Compound	Space group	Functional	Energy of mixing from GaAlSb2 and GaInSb2 in the R3m structure [meV/atom]
Ga4AlIn3Sb8	R3m	DFT-LDA	1.703